First-principles data

1. Sc6Rh5Ge [Immm], (001)-oriented surface, 13.7 Å thin film: r²SCAN+rVV10 electron work function 3.88 eV
2. MgZrSb [P4/nmm], (001)-oriented surface, 14.7 Å thin film: hybrid DFT (HSE06) (remark: doubtful) electron work function 3.89 eV
3. Nb2ZnAl3 [P6_3/mmc], (10-10)-oriented surface, 8.9 Å thin film: optB88-vdW electron work function 4.45 eV
4. RhSn2 [I4/mcm], (101)-oriented surface, 10.6 Å thin film: DFT (r2SCAN) electron work function 4.44 eV
5. TiNb [I4/mmm], (110)-oriented surface, 8.2 Å thin film: DFT (PBEsol) electron work function 3.62 eV
6. HfGe2BiO8 [I-4m2], (100) surface, 6.8 Å film: hybrid DFT (HSE06) (remark: doubtful) electron work function 7.21 eV
7. LaNiCuGa [R3m], (11-20)-oriented surface, 4.2 Å thin film: r²SCAN+rVV10 electron work function 3.82 eV
8. PuMn2Si2 [I4/mmm], (100)-oriented surface, 5.7 Å thin film: DFT (PBEsol) (remark: doubtful) electron work function 3.69 eV
9. Hf2TaAu [P4/mmm], (110)-oriented surface, 4.7 Å thin film: DFT (r2SCAN) electron work function 4.05 eV
10. WFeIr2 [I4/mmm], (100) surface, 7.7 Å film: DFT (r2SCAN) (remark: doubtful) electron work function 4.95 eV
11. WC-type RuB, (11-20)-oriented surface, 7.1 Å thin film: hybrid DFT (HSE06) electron work function 4.26 eV
12. SrCaAg3 [Cmcm], (001)-oriented surface, 9.3 Å thin film: hybrid DFT (HSE06) electron work function 3.13 eV
13. La6PtZn5 [Cmmm], (010)-oriented surface, 7.8 Å thin film: DFT (PBEsol) electron work function 3.19 eV
14. ScPdAuZn [F-43m], (110)-oriented surface, 6.8 Å thin film: hybrid DFT (HSE06) electron work function 3.99 eV
15. NiCu2 [P-3m1], (10-11)-oriented surface, 10.2 Å thin film: DFT-LDA electron work function 5.34 eV
16. TaMnPt2 [I4/mmm], (100)-oriented surface, 5.8 Å thin film: DFT-LDA electron work function 4.99 eV
17. VPd11 [Cmmm], (010)-oriented surface, 5.8 Å thin film: DFT (r2SCAN) electron work function 4.91 eV
18. PdNb2S6 [C2/m], atomically thin sheet, N = 2 layers: rev-vdW-DF2 electron work function 5.82 eV
19. Sc3RhNi2Sn3, (10-10) film, about 13 Å thick (on the ordered crystal's own axes), with Y for the outermost Sc: hybrid DFT (HSE06) electron work function 3.31 eV
20. Zr2Sb [I4/mmm], (100)-oriented surface, 6.1 Å thin film: DFT (PBEsol) electron work function 3.65 eV
21. Ti3Al [Pmmn], (100)-oriented surface, 9.2 Å thin film: TM electron work function 4.49 eV
22. HfZrBiSb [P-3m1], (11-20)-oriented surface, 6.2 Å thin film: DFT-LDA electron work function 4.18 eV
23. ScZrIn [P6_3/mmc], (10-10)-oriented surface, 13.0 Å thin film: r²SCAN+D3(BJ)-ATM electron work function 3.59 eV
24. BiAs3 [R-3m], (0001) surface, 7.3 Å film: DFT-LDA (remark: doubtful) electron work function 4.61 eV